Simulation summary

rev-vdW-DF2 gives a sheet of HfTaTe4 (P2/m) (2 layers) a WF of 4.70 eV.